Computed values

LiMoOBr₂F₃ in P-1
functional: rev-vdW-DF2
formation energy per atom: -1.99 eV atom⁻¹

MnCoSi₃ in Pbcn
functional: DFT-r2SCAN
formation energy per atom: -0.27 eV atom⁻¹